MgGa2Se2S2 [R-3m] was studied in r2SCAN + SOC, where its undoped carriers of each sign (900 K) equals 8.4e+14 per cm³.
Within HSE06 + SOC, ordered In0.25Ga0.75N [P3m1] is found to have a undoped carriers of each sign (900 K) of 4.5e+14 per cm³.
BaMg5Sb4 [P-3m1] was studied in HSE06 + SOC, where its undoped carriers of each sign (300 K) equals 3.6e+13 per cm³.
PbC12N4H10Cl2 [P-1] was studied in r2SCAN + SOC, where its undoped carriers of each sign (900 K) equals 3.7e+15 per cm³.